With r2SCAN, we obtain for FePt2Mn [Cmmm] a net magnetic moment μ of 2.05 μB per atom.
Calculations on CuF3 [C2/m] with HSE06+D3 yield a net magnetic moment μ of 0.50 μB per atom.
With r²SCAN+rVV10, we obtain for gamma-LiFeO2 [I4_1/amd] a net magnetic moment μ of 1.24 μB per atom.
With PBEsol, we obtain for TaMnRh6 [P4/mmm] a net magnetic moment μ of 0.35 μB per atom.
With optPBE-vdW, we obtain for Fe3AlSi2 [P6/mmm] a net magnetic moment μ of 0.66 μB per atom.
With r²SCAN+rVV10, we obtain for PbFe2HfO6 [Pmn2_1] (remark: not the ground state) a net magnetic moment μ of 1.00 μB per atom.
Calculations on a Co3Zn(110) slab [P4/mmm] (7.1 Å thick film) with HSE06 (remark: doubtful: the cells may be in different spin or electronic states, so their differences needn't come from the stated change) yield a net magnetic moment μ of 1.39 μB per atom.
With AM05, we obtain for YIn3Ir4O14 [R-3m] a net magnetic moment μ of 0.00 μB per atom.
With PBEsol, we obtain for DyCu2Si2 [I4/mmm] a net magnetic moment μ of 0.94 μB per atom.
With PBEsol, we obtain for VRh2Ga [I4/mmm] a net magnetic moment μ of 0.06 μB per atom.
Calculations on a Zr2Fe3Si(10-10) slab [P6_3/mmc] (4.3 Å thick film) with PBEsol+SOC yield a net magnetic moment μ of 0.77 μB per atom.
With v2-sregTM, we obtain for CoAl5 [P-3m1] a net magnetic moment μ of 0.12 μB per atom.